Crystal & Space group & observed & Functional & Remark & Result \\
\hline
cubic potassium metaniobate & - & a = 4.02 Å (perovskite, cubic perovskite cell), density 4.634 g/cm³ (cubic perovskite, calculated from crystal structure) & PBEsol & - & lattice parameter a 3.986 Å; density 4.719 g/cm3; mean nearest-neighbour (NN) spacing 2.158 Å; minimum distance from Nb to any other atom 1.993 Å \\
NaBiTi2O6 & P4mm & - & LAK & doubtful: it includes the strain energy of another functional's geometry & ΔE relative to C2/m -51.33 meV atom⁻¹ \\
potassium fluoride (KF) & Fm-3m & a = 5.35 Å (single crystal), density 2.5 g/cm³ (NaCl structure) & r2SCAN & - & lattice parameter a 5.316 Å; density 2.568 g/cm3; mean nearest-neighbour (NN) spacing 2.658 Å \\
iridium nickel silicide (IrNiSi2) & Pmn21 & - & r²SCAN+rVV10 & - & computed E_gap 0.00 eV \\